Calculated properties

[r2SCAN molecular dynamics] chlorinated α-Al2O3(0001), with 5.1 terminal Cl and 5.1 bridging OH per nm², recoil ejection of OH from the surface, kick along the outward normal to the group OH as a whole, which has 3 O-Al bonds to the surface and whose O lies 2.63 Å below the highest atom, 1.37 nm² cell at 0 K, one trajectory after a recoil of 10.66 eV: mag. moment on the OH (atomic spheres, 4.97 fs) = 0.00 μ_B, mag. moment on the OH (atomic spheres, 10.11 fs) = 0.00 μ_B, mag. moment on the OH (atomic spheres, 16.09 fs) = 0.00 μ_B, mag. moment on the OH (atomic spheres, 24.46 fs) = 0.35 μ_B, mag. moment on the OH (atomic spheres, 36.46 fs) = 0.71 μ_B, mag. moment on the OH (atomic spheres, 49.96 fs) = 0.76 μ_B